Calculated properties

Within r²SCAN+rVV10 on rev-vdW-DF2 geometries, single Al atom on freestanding pristine monolayer 1H-TaS₂ (remark: not checked against measurements; noisy, as this method makes the sheet falsely magnetic) is found to have a cross-layer diffusion barrier starting at the landing site of 3.49 eV.
Within rev-vdW-DF2 on r²SCAN+rVV10 geometries, one Rh atom on free-standing monolayer 1T-SnS2 with two S vacancies, one in each face and as close as they can be (remark: not checked against measurements) is found to have a cross-layer diffusion barrier starting at the landing site of 2.01 eV.
Within RPBE on r²SCAN+rVV10 geometries, one Na atom on free-standing pristine monolayer 1H-MoS2, at 6% biaxial tension (remark: not checked against measurements) is found to have a cross-layer diffusion barrier starting at the landing site of 4.53 eV.
Within r²SCAN+rVV10, a single Cs adatom on suspended graphene with a six-atom vacancy formed by removing one hexagonal ring (remark: not checked against measurements; leaving the opening costs more) is found to have a cross-layer diffusion barrier starting at the landing site of 0.44 eV.